Simulation summary

Q: What does r2SCANh give for SrFeN2 (strontium iron nitride) (P2_1)?
A: The largest atomic moment is 3.17 μB and the magnetisation is 0.20 T.

Task: estimate the HSE06 result for Bi6IrO12 (bismuth iridium oxide) (R-3).
Answer: formation energy -0.92 eV per atom

Task: estimate the r2SCAN+rVV10 result for ZnGaSe2 (Pm).
Answer: volume 24.9 Å³ per atom

Task: estimate the HSE06 result for BeAs2O6 (P-31m).
Answer: Young's modulus in HSE06 194 GPa, shear modulus 73.4 GPa and bulk modulus in HSE06 180 GPa

Task: estimate the r2SCAN result for La3Hf4N3 (lanthanum hafnium nitride) (R-3m).
Answer: density 10.20 g/cm³, cohesive energy 6.19 eV/atom and states at Fermi level 0.642 per eV per atom

Task: estimate the r2SCAN+rVV10 result for WSi2O7 (C2).
Answer: density 4.16 g/cm³, energy above competing phases 30 meV/atom and cohesive energy 6.53 eV/atom

Task: estimate the r2SCAN+U result for ZrTiVO6 (zirconium titanium vanadium oxide) (Pca2_1).
Answer: volume 10.4 Å³ per atom

Task: estimate the r2SCAN+DMFT at 600 K with a fixed double counting, paramagnetic result for Al2Ru3MnZr6O2 (R-3m) (double counting: fixed, bands: r2scan, kelvin: 600).
Answer: paramagnet's gap by DMFT 0.0 eV and largest instantaneous local moment along one axis by DMFT 2.45 μB

Task: estimate the r2SCAN+DMFT at 600 K result for NiAl3O5 (nickel aluminum oxide) (Pmmm) (double counting: following, bands: r2scan, kelvin: 600).
Answer: share of one kind of magnetic ion in the states at the poorer edge of the gap by DMFT 86 %

Task: estimate the r2SCAN+DMFT at 600 K with a fixed double counting result for intermetallic Fe5ZnAl9 (I4) (double counting: fixed, bands: r2scan, kelvin: 600).
Answer: magnetic ions' share of the states at the poorer edge of the gap by DMFT, taken as 0 if there is no gap or a wide band sets it 0.00 %

Q: What does r2SCAN give for Ti2Fe3Sb (titanium iron antimonide) (P-3m1)?
A: The magnetic moment is 0.71 μB per atom.

Task: estimate the derived from the RPA on the spins' coupling (on r2SCAN+U's orbitals) result for FeZnOCl3 (Pmmn).
Answer: lead of the best antiparallel order over parallel spins by the RPA 132 meV per magnetic atom

Task: estimate the r2SCAN+U result for Sc2GaTiO6 (scandium gallium titanium oxide) (R-3).
Answer: density 3.95 g/cm³ and energy above competing phases 38 meV/atom

Q: What does r2SCAN+U+rVV10 give for Bi2Fe2O5 (bismuth iron oxide) (P-3)?
A: The density is 8.08 g/cm³, the energy above competing phases is 99 meV/atom and the states at Fermi level is 0.04 per eV per atom.

Task: estimate the r2SCAN+rVV10 result for AlCO4 (P-1) (remark: the magnetic order is undecided).
Answer: magnetic moment 0.08 μB per atom

Q: What does r2SCAN give for the (11-23) intermetallic Fe8Al surface (R-3)?
A: The work function is 3.91 eV.

Task: estimate the r2SCAN+U result for LiMg2NiO4 (lithium magnesium nickel oxide) (C2/m).
Answer: calculated band gap 0.62 eV

Q: What does r2SCAN+rVV10 give for the (01-12) surface of Sr2CdO3 (P-3m1)?
A: The surface energy is 0.77 J/m².

Q: What does r2SCAN+rVV10 give for MgZrTe3 (magnesium zirconium telluride) (Fddd)?
A: The magnetic moment is 0.00 μB per atom.

Q: What does r2SCAN give for the (0001) Sc3Li2P3S surface (P3m1)?
A: The surface energy is 0.45 J/m².

Task: estimate the a learned potential, on a structure that the potential relaxed and DFT didn't result for LaBiO4 (lanthanum bismuth oxide) (P2_1/c).
Answer: volume by a learned potential, on a structure that it relaxed and DFT didn't 14.53 Å³ per atom, formation energy by a learned potential, on a structure that it relaxed and DFT didn't -2.178 eV per atom and energy above rivals by a learned potential, on a structure that it relaxed and DFT didn't -19 meV per atom

Task: estimate the r2SCAN result for Zr2Mn2Rh6Ga3Sn (R3m).
Answer: density 9.55 g/cm³, cohesive energy 5.15 eV/atom and states at Fermi level 0.404 per eV per atom

Task: estimate the r2SCAN result for Cr2MnGe (chromium manganese germanide) (Ama2).
Answer: formation energy 0.00 eV per atom

Task: estimate the r2SCAN+U result for Ge2MoO6 (I4_1md).
Answer: magnetic moment 0.00 μB per atom